Simulation summary

According to optB88-vdW//r2SCAN+rVV10, the reaction HfCl4 → HfCl3* + Cl* at a full inhibitor layer of acetone (bound by acetone → C3H5O* + ½ H2; 4.4 per nm²) on bare Ru(0001) (1.57 nm² cell) (remark: not checked against measurements; the inhibitors move aside, over an unknown barrier) has a ΔE_rxn (separated reactants → adsorbed products) of -1.25 eV.

At the optB88-vdW//r2SCAN+rVV10 level, the reaction Hf(MeCp)2Me(OMe) → Hf(MeCp)2(OMe)* + Me* (with one of the surface's OH pulled off it and onto the Hf in the product's settled form, so that the unit has no bond to the surface; Hf(MeCp)2Me(OMe) = methoxo(methyl)bis(methylcyclopentadienyl)hafnium) on amorphous InGaZnO4 with 6.9 OH per nm² (1.16 nm² cell) (remark: r2SCAN+rVV10 missed its lab check on barriers; one patch of a glass that a learned potential made; the slab has a lower form) shows an ETS − EIS, with the adsorbed state as initial state (IS) of 0.63 eV and a transition-state energy referenced to the reactants at infinite separation of -1.11 eV.